| Crystal | Symmetry | System | Method | Remark | Result |
|---|---|---|---|---|---|
| Ba3Fe2TeO9 | P63/mmc | - | r2SCAN+U | - | formation energy -2.3 eV/atom |
| Ti₁₀Si₃As₃(10-10) surface | P-62m, No. 189 | - | DFT (r2SCAN) | - | surface energy 1.9 J/m2 |
| Ga₂CuAsS₂ | I-4m2, No. 119 | - | HSE06+D3 | - | formation energy -0.6 eV/atom |
| Hg₂AgBSe₄ | I-4, No. 82 | - | hybrid DFT (HSE06) | - | volume 24 Å³/atom |
| Mn₆RbO₁₂ | P-1, No. 2 | - | an independent-particle absorption spectrum (r2SCAN, shifted to HSE06's gap) | by direct transitions alone, 0.15 eV above the indirect gap | photon energy at which absorption reaches 1 per μm 1.63 eV |
| BaNb2O3(AsO4)2 | R-3c | temperature: 100 | Boltzmann equation in r2SCAN | - | mean lattice thermal conductivity at 100 K by the Boltzmann equation in r2SCAN 2.41 W/(m K); lattice thermal conductivity in its worst direction at 100 K by the Boltzmann equation in r2SCAN 2.01 W/(m K); ratio of the best direction's lattice thermal conductivity to the worst's at 100 K by the Boltzmann equation in r2SCAN 1.30; mean width of the phonons, as a share of their frequency, at 100 K by the Boltzmann equation in r2SCAN 1.68 %; share of the lattice thermal conductivity that is tunnelling between modes at 100 K by the Boltzmann equation in r2SCAN 9.34 % |
| LaYO₄ | Cm, No. 8 | - | DFT (r2SCAN) | - | lattice thermal conductivity in its best direction at 300 K by the Boltzmann equation in r2SCAN 9.39 W/(m K) |
| Cu8Ge | I4/mmm | - | r2SCAN, Reuss's bound at 300 K | - | Reuss bulk modulus at 300 K by r2SCAN 143.7 GPa |